Calculations on the (010) surface of NaSnF2Br (space group P21/m) (4.0 Å film) with MVS yield a calculated minimum direct band gap of 4.736 eV. Calculations on the (010) surface of LiSrAs (space group Pnma) (6.7 Å film) with hybrid DFT (HSE06) yield a calculated minimum direct band gap of 1.609 eV. With WC, we obtain for KAuSe (space group Cmcm) (remark: doubtful: it relaxed to a cell whose proportions differ from the given one's by over 8%) a calculated minimum direct band gap of 2.111 eV. With HSE06+D3, we obtain for a free-standing 2D crystal of InGaS2Se (space group Cmc21) (2-layer) a calculated minimum direct band gap of 2.812 eV. With PBEsol+D3(BJ), we obtain for Cs2TlSb(1 0 0) surface (space group Imm2) (9.2 Å thick film) a calculated minimum direct band gap of 0.809 eV. Calculations on Rh2MoO6 (space group P42/mnm) with HISS (remark: doubtful) yield a calculated minimum direct band gap of 1.544 eV. With DFT (PBEsol), we obtain for the (110) surface of Zn2OS (space group I-42d) (7.0 Å film) a calculated minimum direct band gap of 1.767 eV. Calculations on NaMg2InSe4(1 0 0) surface (space group I-42m) (9.4 Å thick film) with HISS yield a calculated minimum direct band gap of 2.590 eV. Calculations on a free-standing 2D crystal of ordered GaSe0.5S0.5 (space group R3m) (2-layer) with DFT (LDA) yield a calculated minimum direct band gap of 1.792 eV. Calculations on the (11-20) surface of PbVAsO6 (space group P312) (5.0 Å film) with HISS+SOC yield a calculated minimum direct band gap of 4.629 eV. With HSE06+D3, we obtain for a free-standing 2D crystal of ordered In0.75Ga0.25Te0.125Se0.875 (space group Cm) (2-layer) a calculated minimum direct band gap of 1.872 eV. Calculations on CuBi3O6 (space group P2/m) with HSEsol yield a calculated minimum direct band gap of 1.550 eV. Calculations on BeCd4SSe4 (space group R3m) with N12-SX yield a calculated minimum direct band gap of 1.832 eV. Calculations on ordered Rb0.5Na2.5As(0 1 0) surface (space group Immm) (8.9 Å thick film) with hybrid DFT (HSE06) yield a calculated minimum direct band gap of 0.706 eV. With HISS, we obtain for In4GaP4As (space group Imm2) a calculated minimum direct band gap of 1.674 eV and a reciprocal of the direction-averaged inverse hole effective mass of 0.204 m0. Calculations on a free-standing 2D crystal of In2Ga4Te3Se3 (space group Cm) (2-layer) with HSE06+D3(BJ) yield a calculated minimum direct band gap of 2.002 eV. Calculations on MgHg2Te3 (space group Imm2) with HSEsol yield a calculated minimum direct band gap of 0.844 eV. Calculations on Ba2TaN3(0 0 1) surface (space group C2/c) (19.7 Å thick film) with hybrid DFT (HSE06) yield a calculated minimum direct band gap of 2.846 eV. Calculations on Cd2ZnS2Te(11-20) surface (space group P3m1) (6.2 Å thick film) with HSE03+SOC yield a calculated minimum direct band gap of 2.141 eV. Calculations on MgPbSnS3(11-20) surface (space group P3m1) (5.9 Å thick film) with DFT (LDA) yield a calculated minimum direct band gap of 0.445 eV. With HSEsol, we obtain for Li2TiO3 (space group C2/c) a calculated minimum direct band gap of 4.033 eV. Calculations on Cd2HgS2Se(1 0 0) surface (space group Cmc21) (18.9 Å thick film) with HISS yield a calculated minimum direct band gap of 2.115 eV. Calculations on CdAlSbS (space group R3m) with hybrid DFT (HSE06) yield a calculated minimum direct band gap of 1.020 eV and a reciprocal of the direction-averaged inverse hole effective mass of 0.231 m0. Calculations on HgAsP (space group R3m) with HISS yield a calculated minimum direct band gap of 1.571 eV. Calculations on the (100) surface of Al5P2Sb3 (space group Imm2) (8.3 Å film) with hybrid DFT (HSE06) yield a calculated minimum direct band gap of 1.644 eV. Calculations on H3CdSI3 (space group P1) with HISS yield a calculated minimum direct band gap of 3.656 eV. Calculations on Rb2CaSn2Se4(1 0 0) surface (space group C2/m) (7.7 Å thick film) with DFT (PBEsol) yield a calculated minimum direct band gap of 1.430 eV. With HISS, we obtain for a sheet of Sn3S5Se (space group P31m) (2 layers) a calculated minimum direct band gap of 2.679 eV and a reciprocal of the direction-averaged inverse hole effective mass of 0.445 m0. Calculations on the (010) surface of PbSnSTe (space group P21/m) (6.5 Å film) with GW (G0W0@r²SCAN) yield a calculated minimum direct band gap of 1.586 eV. Calculations on BaSnNb2O8(1 0 0) surface (space group C2/m) (9.0 Å thick film) with DFT (LDA) yield a calculated minimum direct band gap of 1.651 eV. With hybrid DFT (HSE06), we obtain for KBaSb(11-20) surface (space group P63/mmc) (11.9 Å thick film) a calculated minimum direct band gap of 0.628 eV. Calculations on AlSiP3(0 0 1) surface (space group Pnma) (9.1 Å thick film) with HSE12s yield a calculated minimum direct band gap of 1.061 eV.